[r2SCAN with HSE06 band edges] AgTaS₃ (space group #63), tantalum self-interstitial (Taᵢ) (remark: further charges may be stable): unpaired-spin count for q = +2 = 1
[r2SCAN+rVV10 with HSE06 band edges] o-SiP₂ (space group #55), carbon on the phosphorus site (CP), 4h position, fractional coordinates 0.04, 0.88, 0.5: unpaired-spin count for q = 0 = 1, unpaired-spin count for q = -1 = 0.00
[r2SCAN with HSE06 band edges] monoclinic AlNbO₄, niobium self-interstitial (Nbᵢ): unpaired-spin count for q = -1 = 0.00
[r2SCAN with HSE06 band edges] InTa(PO₄)₂(SO₄) (space group #9), tantalum on the indium site (TaIn) (remark: further charges may be stable): unpaired-spin count for q = +2 = 0.00, unpaired-spin count for q = +1 = 1
[r2SCAN+rVV10 with HSE06 band edges] InAl₂Sb₃ (space group #9), aluminum self-interstitial (Alᵢ) (remark: further charges may be stable): unpaired-spin count for q = +2 = 1, unpaired-spin count for q = +1 = 0.00
[r2SCAN with HSE06 band edges] ordered Ga₀.₇₅Al₀.₂₅N (space group #6), nitrogen on the gallium site (NGa), site 1b, x/a = 0.0, y/b = 0.5, z/c = 0.5 (remark: further charges may be stable): unpaired-spin count for q = +2 = 0.00, unpaired-spin count for q = +1 = 1, unpaired-spin count for q = 0 = 0.00, unpaired-spin count for q = -1 = 1
[r2SCAN with HSE06 band edges] apatite-type Ba₅V₃O₁₂F, molybdenum on the vanadium site (Mo_V): unpaired-spin count for q = +1 = 0.00, unpaired-spin count for q = 0 = 1
[r2SCAN with HSE06 band edges] CaCrO₄ (space group #141), vacancy on the calcium sublattice (VCa): unpaired-spin count for q = +2 = 0.00, unpaired-spin count for q = +1 = 1, unpaired-spin count for q = 0 = 0.00, unpaired-spin count for q = -1 = 1, unpaired-spin count for q = -2 = 0.00
[r2SCAN with HSE06 band edges] Si₂(CN₂)N₂ (space group #41), copper interstitial defect (Cuᵢ) (remark: further charges may be stable): unpaired-spin count for q = +2 = 1, unpaired-spin count for q = +1 = 0.00, unpaired-spin count for q = -1 = 0.00, unpaired-spin count for q = -3 = 0.00
[r2SCAN with HSE06 band edges] O3-NaRhO₂, rhodium on the sodium site (RhNa) (remark: further charges may be stable): unpaired-spin count for q = 0 = 2
[r2SCAN+rVV10 with HSE06 band edges] InGa2Sb3 (space group Cc), Ga vacancy, site 4a at 0.5 0.25 1.0 (remark: further charges may be stable): unpaired-spin count for q = +1 = 0.00, unpaired-spin count for q = 0 = 1, unpaired-spin count for q = -3 = 0.00
[r2SCAN with HSE06 band edges] HfTiO4 (space group P2/c), Ti on Hf's site: unpaired-spin count for q = +3 = 1, unpaired-spin count for q = +2 = 0.00, unpaired-spin count for q = 0 = 0.00, unpaired-spin count for q = -1 = 1
[r2SCAN with HSE06 band edges] Ruddlesden-Popper Sr2HfO4 (space group I4/mmm), Al on Hf's site (remark: further charges may be stable; The perfect crystal gains by a distortion that a defect or a carrier set off in another calculation, so it is probably unstable at 0 K, and these numbers are for the undistorted form): unpaired-spin count for q = 0 = 1, unpaired-spin count for q = -1 = 0.00
[r2SCAN with HSE06 band edges] cotunnite HfO2 (space group Pnma), O vacancy, site 4c at 0.48 0.25 0.84 (remark: further charges may be stable): unpaired-spin count for q = +2 = 0.00, unpaired-spin count for q = +1 = 1, unpaired-spin count for q = 0 = 0.00
[r2SCAN with HSE06 band edges] WO3 (space group Pbcn), N on O's site, site 8d at 0.22 0.49 0.01: unpaired-spin count for q = +1 = 2, unpaired-spin count for q = -1 = 0.00
[r2SCAN with HSE06 band edges] wurtzite GaN, chlorine interstitial defect (Clᵢ) (remark: further charges may be stable): unpaired-spin count for q = +1 = 0.00, unpaired-spin count for q = 0 = 1
[r2SCAN+rVV10 with HSE06 band edges] ordered Mg₀.₇₅Zn₀.₂₅Te (space group #215), vanadium on the magnesium site: unpaired-spin count for q = +1 = 2, unpaired-spin count for q = 0 = 3, unpaired-spin count for q = -1 = 4
[r2SCAN with HSE06 band edges] chalcopyrite BeSiAs₂ (space group #122), vacancy on the beryllium sublattice (VBe): unpaired-spin count for q = -1 = 1, unpaired-spin count for q = -2 = 0.00
[r2SCAN with HSE06 band edges] 4H-SiC, gallium on the silicon site (GaSi), on the 2b lattice site, (x, y, z) = (1/3, 2/3, 0.25) (remark: further charges may be stable): unpaired-spin count for q = 0 = 1, unpaired-spin count for q = -1 = 0.00
[r2SCAN with HSE06 band edges] Y₂SiO₅ (space group #14), carbon on the oxygen site (CO), 4e Wyckoff site, (x, y, z) = (0.29, 0.07, 0.34): unpaired-spin count for q = +4 = 0.00, unpaired-spin count for q = +3 = 1, unpaired-spin count for q = +2 = 0.00, unpaired-spin count for q = +1 = 1, unpaired-spin count for q = 0 = 0.00, unpaired-spin count for q = -1 = 1
[r2SCAN+rVV10 with HSE06 band edges] CaMg₂Bi₂ (space group #164), aluminum on the magnesium site (AlMg): unpaired-spin count for q = +1 = 0.00, unpaired-spin count for q = 0 = 1, unpaired-spin count for q = -1 = 0.00
[r2SCAN with HSE06 band edges] AgZn2GaO4 (space group I-42m), Zn vacancy (remark: further charges may be stable): unpaired-spin count for q = 0 = 2, unpaired-spin count for q = -1 = 1
[r2SCAN with HSE06 band edges] BiCuW₂O₈ (space group #2), niobium on the tungsten site (NbW) (remark: further charges may be stable): unpaired-spin count for q = 0 = 1, unpaired-spin count for q = -1 = 0.00
[r2SCAN+rVV10 with HSE06 band edges] Cu₂CdSnTeSe₃ (space group #8), manganese on the tin site (MnSn) (remark: further charges may be stable): unpaired-spin count for q = 0 = 3, unpaired-spin count for q = -2 = 5
[r2SCAN+rVV10 with HSE06 band edges] sulvanite-type Cu₃TaTe₄, copper self-interstitial (Cuᵢ): unpaired-spin count for q = +1 = 0.00, unpaired-spin count for q = 0 = 1
[r2SCAN with HSE06 band edges] Sr₂Sn (space group #62), vanadium on the strontium site, 4c lattice site at (0.15, 0.25, 0.57) in reduced coordinates: unpaired-spin count for q = +1 = 2, unpaired-spin count for q = 0 = 3, unpaired-spin count for q = -1 = 4
[r2SCAN+rVV10 with HSE06 band edges] InGaS₃ (space group #36), tin on the indium site (SnIn): unpaired-spin count for q = +1 = 0.00, unpaired-spin count for q = 0 = 1, unpaired-spin count for q = -1 = 0.00
[r2SCAN with HSE06 band edges] V2Te2O9 (space group P21/c), C on O's site, site 4e at 0.19 0.64 0.95 (remark: further charges may be stable): unpaired-spin count for q = +4 = 0.00, unpaired-spin count for q = +3 = 1, unpaired-spin count for q = +1 = 1, unpaired-spin count for q = -2 = 0.00
[r2SCAN with HSE06 band edges] Ba2WO3F4 (space group Cc), interstitial H: unpaired-spin count for q = +1 = 0.00, unpaired-spin count for q = 0 = 1
[r2SCAN with HSE06 band edges] AgSnO(PO4) (space group C2/c), Al on Sn's site (remark: further charges may be stable): unpaired-spin count for q = 0 = 1, unpaired-spin count for q = -1 = 0.00
[r2SCAN with HSE06 band edges] triclinic Mg₂B₂O₅, vacancy on the oxygen sublattice (VO), Wyck. 2i, x/a = 0.06, y/b = 0.86, z/c = 0.3: unpaired-spin count for q = +2 = 0.00, unpaired-spin count for q = 0 = 0.00, unpaired-spin count for q = -1 = 1, unpaired-spin count for q = -2 = 0.00
[r2SCAN with HSE06 band edges] BaMo₃O₁₀ (space group #14), oxygen self-interstitial (Oᵢ): unpaired-spin count for q = +4 = 0.00, unpaired-spin count for q = +3 = 1, unpaired-spin count for q = +2 = 0.00, unpaired-spin count for q = +1 = 1, unpaired-spin count for q = 0 = 0.00, unpaired-spin count for q = -2 = 0.00